| Compound | Space group | System | Functional | Calculated VBM–CBM gap [eV] |
|---|---|---|---|---|
| Mg0.5Cu0.5WO4 | P2/c | random solid solution | HSE | 3.22 |
| AgAl(S0.25Se0.75)2 | I-42d | random solid solution | HSE | 2.47 |